Calculated properties

Q: What does transition-state theory on rev-vdW-DF2//r²SCAN+rVV10 (no better than guessing on published processes) give for the initial uptake of bis(ethylcyclopentadienyl)ruthenium after the inhibitor butylamine (100 Pa; a full layer wherever it stays) on clean Ru(0001) vs. a-Si$_3$N$_4$, σ(NH$_2$) = 4.3 nm⁻², σ(NH) = 4.3 nm⁻² (precursor partial pressure 10 Pa) (remark: this method missed its lab check on sticking probabilities; first steps on ideal surfaces, not a film's selectivity; one patch of a glass that a learned potential made; the slab has a lower form; this approach missed its lab check on selectivity; uptake on Ru(0001) is rough; uptake on Si3N4 is rough)?
A: The log10 of the Ru(0001)/Si$_3$N$_4$ uptake rate ratio at 150 °C is 16.9, the log10 of the Ru(0001)/Si$_3$N$_4$ uptake rate ratio at 250 °C is 13.7 and the log10 of the Ru(0001)/Si$_3$N$_4$ uptake rate ratio at 350 °C is 11.5.

Task: estimate the ωB97M-V//ωB97X-D3(BJ) result for the gas-phase dissociative ionization e⁻ + dmamp → (CH3)2NCH2C(CH3)2⁺ (rearranged) + O + 2 e⁻ (parent molecule: 1-dimethylamino-2-methyl-2-propoxyl radical) (remark: not checked against measurements).
Answer: thermodynamic threshold energy at 0 K 9.37 eV

Q: What does rev-vdW-DF2 give for the reaction of adsorbed hfac with adsorbed N$_2$H$_4$ to give adsorbed Hhfac and adsorbed NH$_2$NH on Ir(111) (Hhfac: hexafluoroacetylacetone (enol), hfac: hexafluoroacetylacetonate) (remark: not checked against measurements)?
A: The Δ$_r$E for separately adsorbed species is -0.36 eV.

Task: estimate the RPBE + dilute-defect thermodynamics with r²SCAN vibrations result for Si$_{\mathrm{i}}$ in LaSi$_2$ (#141) (interstitial void site, not a split interstitial, lowest-energy configuration found) (remark: not checked against measurements).
Answer: base-10 logarithm of the equilibrium number of defects per lattice site at 400 °C in the stoichiometric compound -14.7, log₁₀ of the thermal-equilibrium defect concentration per lattice site at 400 °C for an 0.2 at.% La excess -18.1 and log₁₀ of the thermal-equilibrium defect concentration per lattice site at 400 °C for an 0.2 at.% Si excess -13.2

Q: What does r²SCAN+rVV10 give for the reaction Ru(dmbd)(CO)3 → Ru(dmbd)(CO)2* + CO* (Ru(dmbd)(CO)3 = tricarbonyl(2,3-dimethylbutadiene)ruthenium) at a full inhibitor layer of butanethiol (bound by BuSH → C4H9S* + ½ H2; 6.1 per nm²) on bare Cu(111) (1.48 nm² cell) (remark: not checked against measurements; a surface atom is drawn up, over an unknown barrier; from a constrained structure, not a true saddle)?
A: The apparent activation energy relative to the separated reactants is 4.45 eV and the E$_{TS}$ − E$_{IS}$, with the adsorbed state as initial state (IS) is 4.85 eV.

Q: What does r²SCAN+rVV10 give for the reaction GeH2* → Ge* + H2(g) (elimination from an adsorbed fragment; the group's H leaves with one of its own H atoms) bridging the two atoms of one dimer (Si and Si) on otherwise clean Si(001)-2×1 (2.36 nm² cell) (remark: not checked against measurements)?
A: The net reaction energy to the desorbed, separated products is 1.00 eV.

Q: What does r²SCAN+rVV10 give for the etch step (*Ge)2(*GeH)Si(OH) + HBr(g) → (*Ge)2(*GeH)SiBr + H2O(g) (HBr replacing OH) on dimer-reconstructed (100) face of Si$_{0.5}$Ge$_{0.5}$ with OH bound to each dimer's silicon atom and H to its germanium partner, alternating sides along the row (attack on the 1.66 Å bond of the Si with pre-reaction bonds to O (1.66 Å) and Ge (2.39, 2.39, 2.46 Å), in a cell of 1.22 nm²) (remark: its k-points omit Γ, so the gap may be too wide; one random arrangement of the alloy)?
A: The highest occupied level of the slab relative to the vacuum level before reaction is -4.73 eV, the pre-reaction lowest unoccupied energy level of the slab with respect to vacuum is -3.24 eV and the E$_{HOMO}$ − E$_{vac}$ of the slab (after the step, any gaseous product desorbed) is -4.91 eV.

Q: What does RPBE on r²SCAN+rVV10 geometries give for a metal-ferroelectric-metal stack of (001)-oriented P4mm PbTiO$_3$ and Al(001) electrodes at zero bias (17 cation planes thick, ending in PbO, fcc Al strained to fit the film, abrupt single-domain model) (remark: the same calculation in HSE06 missed its lab check; sensitive to the k-mesh; a band edge is near the Fermi level in r2SCAN+rVV10, so carriers may spill into the film)?
A: The Φ$_n$ (P pointing away from the interface) is 0.46 eV, the n-type SBH (polarization into the interface) is 0.05 eV, the hole Schottky barrier height with polarization pointing away from the interface is 1.32 eV and the p-type Schottky barrier with polarisation pointing towards the interface is 1.73 eV.

Task: estimate the r²SCAN+rVV10 result for a top Ga atom (originally bonded to 3 F and 2 O) carrying 1 DME (DME = 1,2-dimethoxyethane) on fluorinated β-Ga$_2$O$_3$ (010) surface with an F coverage of 11.6 nm⁻² (A = 1.37 nm² per surface cell) (remark: the surface is metastable, as it has a lower form).
Answer: Bader net atomic charge (NAC) of Ga 2.12 e, total Bader charge of the ligands 0.19 e, outward shift of the Ga atom 0.14 Å, shortest Ga–surface bond length 1.88 Å and CN of Ga to the surface (remaining bonds, excluding ligands) 5

Task: estimate the r2SCAN result for an O atom (bonded to 4 In; 3.36 Å from the defect) at an O vacancy holding one H (charge +1; as H on metal; the missing O was bonded to 3 In; nearest metals In at 2.0 Å, In at 2.2 Å, In at 2.5 Å, In at 3.2 Å and In at 3.7 Å) in amorphous form of In$_2$O$_3$ (remark: such values missed their lab check; a learned potential made the glass).
Answer: ¹⁷O quadrupole coupling C_Q (eQV_zz/h) -1.90 MHz and quadrupolar asymmetry 0.60

Q: What does PBEsol give for interstitial calcium (Ca$_{\mathrm{i}}$) diffusion in quartz (SiO$_2$) (#154) (path: the lowest for long-range travel along one line, charge +2) (remark: not checked against measurements)?
A: The lowest principal component of the activation elastic dipole tensor, transition state minus the orientation average of the ground state (positive if the crystal expands) is -2.8 eV, the intermediate principal value of the saddle-point elastic dipole tensor relative to the orientation-averaged ground state (positive = expansive) is -0.6 eV and the highest principal value of the activation elastic dipole tensor (saddle point minus orientation-averaged ground state, positive for expansion) is 4.0 eV.

Task: estimate the HSE06 on r²SCAN geometries result for an O atom (bonded to 1 In and 2 Ga; 2.94 Å from the defect) at an O vacancy (charge 0; the missing O was bonded to 1 In and 2 Ga; nearest metals Ga at 1.5 Å, Ga at 1.5 Å, In at 2.3 Å, Ga at 2.7 Å and Ga at 3.5 Å) in amorphous indium gallium zinc oxide with an atomic ratio of In:Ga:Zn = 2:3:1 (remark: such values missed their lab check; a learned potential made the glass).
Answer: ¹⁷O quadrupole coupling C_Q (eQV_zz/h) 4.62 MHz